DFT results

C1 Hf3 N2 [I4/mmm], (110)-oriented surface, slab thickness = 9.2 Å | r²SCAN | surface energy per unit area: 1.66 J/m2
ReSTe [F-43m], (001) surface, 5.1 Å film | r²SCAN (remark: doubtful: it includes the strain energy of another functional's geometry) | surface energy per unit area: 0.59 J/m2
KMgAs [P63mc], (11-20) surface, 6.7 Å film | GGA-PBE (remark: doubtful: it includes the strain energy of another functional's geometry) | surface energy per unit area: 0.42 J/m2
Co1 Cu1 [P-6m2], (11-20)-oriented surface, slab thickness = 8.6 Å | GGA-PBE (remark: doubtful: it includes the strain energy of another functional's geometry) | surface energy per unit area: 2.42 J/m2
Ga2 S2 Se1 [Imm2], (100)-oriented surface, slab thickness = 5.6 Å | PBEsol+D3(BJ) (remark: doubtful: it includes the strain energy of another functional's geometry) | surface energy per unit area: 0.67 J/m2
orthorhombic PtSi, (001)-oriented surface, slab thickness = 11.8 Å | GGA-PBEsol | surface energy per unit area: 1.71 J/m2
B3 Ir2 [C2/m], (100)-oriented surface, slab thickness = 10.5 Å | GGA-PBE | surface energy per unit area: 1.31 J/m2
ferruccite (NaBF4), (001)-oriented surface, slab thickness = 13.8 Å | PBE+D3(BJ) (remark: doubtful: it includes the strain energy of another functional's geometry) | surface energy per unit area: 0.22 J/m2
MgZnO2 [R3m], (11-20) surface, 6.5 Å film | rigid-ion Morse (force field) | surface energy per unit area: 1.28 J/m2
O3 Sn1 Zn1 [C2/m], (001)-oriented surface, slab thickness = 5.8 Å | GGA-PBE (remark: doubtful: it includes the strain energy of another functional's geometry) | surface energy per unit area: 0.69 J/m2
Nb, (110)-oriented surface, slab thickness = 9.3 Å | EAM (force field) | surface energy per unit area: 2.04 J/m2 [experimental value: Nb (Im-3m): mean surface energy 2.1 J/m² (high temperature, printed temperature unit doubtful)]
tetragonal ZrO2, (100)-oriented surface, slab thickness = 14.3 Å | GGA-PBEsol (remark: doubtful: the cells may differ in a second way, such as a distortion that only some of them made, so their differences needn't come from the stated change) | surface energy per unit area: 1.21 J/m2 [experimental value: ZrO2 (tetragonal, P42/nmc): mean surface energy 0.9 J/m² (nanostructure, surface enthalpy, nanocrystalline samples, area from XRD crystallite size, oxide melt solution calorimetry)]
SiO2 [Pna21], (010) surface, 7.1 Å film | GGA-PBE | surface energy per unit area: 1.89 J/m2 [experimental value: SiO2 (amorphous): mean surface energy 0.27 J/m² (surface enthalpy)]
ordered Zr0.5Ti0.5O2 [I-4m2], (100)-oriented surface, slab thickness = 5.9 Å | GGA-PBE | surface energy per unit area: 0.66 J/m2
Ge2 Nb1 Ti1 [Cmmm], (010)-oriented surface, slab thickness = 4.7 Å | GGA-PBE (remark: doubtful: it includes the strain energy of another functional's geometry) | surface energy per unit area: 0.92 J/m2
ThSb [Fm-3m], (001) surface, 18.9 Å film | r²SCAN | surface energy per unit area: 0.65 J/m2
PdNiSeTe [P3m1], (11-20) surface, 4.0 Å film | GGA-PBE | surface energy per unit area: 0.28 J/m2
ordered AlP0.5Sb0.5 [R3m], (11-20)-oriented surface, slab thickness = 18.5 Å | GGA-PBEsol | surface energy per unit area: 0.60 J/m2
C1 Ge2 Si2 Sn1 [Imm2], (100)-oriented surface, slab thickness = 5.6 Å | r²SCAN+rVV10 (remark: doubtful: it includes the strain energy of another functional's geometry) | surface energy per unit area: 1.41 J/m2
Cu1 Sn1 Ti1 [P6_3mc], (10-10)-oriented surface, slab thickness = 3.8 Å | GGA-PBE | surface energy per unit area: 1.36 J/m2
rutile SnO2 [P42/mnm], (100) surface, 9.6 Å film | GGA-PBE | surface energy per unit area: 1.08 J/m2
VW2Si6 [Immm], (110) surface, 8.8 Å film | GGA-PBE (remark: doubtful: it includes the strain energy of another functional's geometry) | surface energy per unit area: 2.26 J/m2
α-Ta2C [P-3m1], (10-10) surface, 10.7 Å film | optB86b-vdW (remark: doubtful: it includes the strain energy of another functional's geometry) | surface energy per unit area: 3.98 J/m2
MnP-type NiSi [Pnma], (001)-oriented surface, slab thickness = 5.6 Å | GGA-PBE | surface energy per unit area: 1.80 J/m2